Simulation summary

[HSE06] COTi2 (space group I4_1/amd): density of states within about 0.4 eV of the Fermi level = 0.278 states/eV per atom
[PBEsol] CaGaIr2Si(100) surface (space group P4/nmm), 4.1 Å slab (remark: doubtful): density of states within about 0.2 eV of the Fermi level = 0.495 states/eV per atom
[MS1] AgO6V2 (space group P-1), neutral O vacancy (site 3 of 3), 36-atom supercell, referenced to the pure elements (remark: doubtful: it includes the strain energy of another functional's geometry): formation energy = 2.5 eV
[r2SCAN] Li2O12RuSc2Ti3 (space group P1): volume = 10 Å³ per atom